Simulation summary

When Bi4S2TeSeCl4 (Cm, monoclinic) is calculated with PET-OMAD-S+D3(BJ) (machine-learned potential), the bulk modulus B is 30 GPa. Measurements on AlNi3 (Pm-3m) find a bulk modulus of 174 GPa. We ran PBEsol on gamma′-AlNi3 (Pm-3m, cubic) and found that its bulk modulus B is 204 GPa. We ran PBEsol on Tl2RbClBr2 (Cm, monoclinic) and found that its bulk modulus B is 19 GPa. When HgNaF3 (R3c, rhombohedral) is calculated with PET-MAD-S 1.6 (machine-learned potential), the bulk modulus B is 42 GPa. When AgCoRu2 (P3m1, trigonal) is calculated with MACE-MPA-0 (machine-learned potential), the bulk modulus B is 187 GPa. When HfTi2C2 (R-3m) is calculated with PBEsol, the bulk modulus B is 159 GPa. We ran LDA on GaGeSe (R-3m, rhombohedral) and found that its bulk modulus B is 40 GPa. We ran PET-OMAD-S (machine-learned potential) on Ca5Sr4Ba4 (I4/m, tetragonal) and found that its bulk modulus B is 12 GPa. We ran PBEsol on AgCu6 (Immm) and found that its bulk modulus B is 157 GPa. We ran SevenNet-l3i5+D3(BJ) (machine-learned potential) on CuTa2O6 (Imm2) and found that its bulk modulus B is 148 GPa. When ordered Ba0.8Sr0.2Au (P4/mmm, tetragonal) is calculated with PBEsol, the bulk modulus B is 40 GPa. We ran PET-OMat-S (machine-learned potential) on CoNbTaSi2 (Imm2, orthorhombic) and found that its bulk modulus B is 209 GPa. When Ga5AlTe6 (Cm, monoclinic) is calculated with rVV10 (remark: doubtful: it relaxed to a cell whose proportions differ from the given one's by over 8%), the bulk modulus B is 26 GPa. We ran PET-MAD-S 1.6 (machine-learned potential) on Na2RbAs (Pmmn, orthorhombic) (remark: doubtful: it relaxed to a cell whose proportions differ from the given one's by over 8%) and found that its bulk modulus B is 16 GPa. We ran PBEsol on MgGeAsP (I212121, orthorhombic) and found that its bulk modulus B is 63 GPa. We ran PET-OMAD-S (machine-learned potential) on Al2Ga2B2AsP5 (C2, monoclinic) and found that its bulk modulus B is 99 GPa. We ran PET-OMat-S (machine-learned potential) on Rb2LiRhH6 (P-3m1) and found that its bulk modulus B is 14 GPa. When NiCo4 (I4/m, tetragonal) is calculated with EAM (force field), the bulk modulus B is 177 GPa. When CuPdV3 (I4mm, tetragonal) is calculated with PBEsol, the bulk modulus B is 200 GPa. When ZrH2S2 (C2/m, monoclinic) is calculated with r²SCAN+D3(BJ), the bulk modulus B is 19 GPa. We ran PET-OMat-S (machine-learned potential) on Zn2Cd2Mg2Se5S (C2, monoclinic) and found that its bulk modulus B is 49 GPa. We ran r2SCAN on Cr3VZr2Nb6 (Cmmm, orthorhombic) and found that its bulk modulus B is 159 GPa. We ran PBEsol on SnGe8C (R3m) and found that its bulk modulus B is 70 GPa. We ran PBEsol on Nb6Ta2Ti (C2/m, monoclinic) and found that its bulk modulus B is 179 GPa. We ran r2SCAN on Al6N4AsP (Cm, monoclinic) and found that its bulk modulus B is 154 GPa. When Sc4CoNi3 (P4/mmm) is calculated with PBEsol, the bulk modulus B is 120 GPa. When W6NbTa5 (Immm, orthorhombic) is calculated with PET-MAD-S 1.6 (machine-learned potential), the bulk modulus B is 180 GPa. When ordered MgSe0.5Te0.5 (I-42d, tetragonal) is calculated with PET-OMat-S (machine-learned potential), the bulk modulus B is 40 GPa. When TaBa2As3 (Cmcm, orthorhombic) is calculated with PBEsol, the bulk modulus B is 51 GPa. We ran r2SCAN on GaHg2AgSe3S (Cm, monoclinic) and found that its bulk modulus B is 53 GPa. When WCr3V8 (C2/m, monoclinic) is calculated with PBEsol, the bulk modulus B is 224 GPa. When Cd5Rh6Mn (Cmmm, orthorhombic) is calculated with PET-OMat-S (machine-learned potential), the bulk modulus B is 136 GPa.